Simulation summary

When unstrained MgB2 (AlB2 type, P6/mmm) is measured, the resistivity is 10 μΩ cm (300 K, clean sample). PBEsol gives AlB2-type MgB2 [P6/mmm] (-0.8% biaxial strain in the (11-20) plane) an electrical resistivity at 300 K of 5.4 μΩ·cm.